Calculated properties

Calculations on ordered Ga0.75Al0.25 in Cm with r2SCAN yield a bulk modulus of 66 GPa.

Calculations on the H3 Li2 Pd2(100) surface in Cmmm with r2SCAN yield a work function of 3.07 eV.

With r2SCAN, we obtain for Ir2 La1 Os2 Si4 Sr1 in P-4m2 a formation energy of -0.87 eV/atom.

With r2SCAN, we obtain for Al2 Li1 P1 S2 in Cmc21 an electronic permittivity by r2SCAN of 4.89.